First-principles data

With ωB97M-V//ωB97X-D3(BJ), we obtain for gaseous In(allyl)Me2 (name: (allyl)dimethylindium) a In 5p share of the extra electron's orbital in the relaxed anion of 51 %, a In 5s share of the extra electron's orbital in the relaxed anion of 18 %, a C 2p share of the extra electron's orbital in the relaxed anion of 15 %, a H 1s share of the extra electron's orbital in the relaxed anion of 5 %, a share of the extra electron's orbital in the relaxed anion that lies outside the free atoms' occupied shells of 7 % and a root-mean-square radius of the extra electron's orbital in the relaxed anion of 2.4 Å.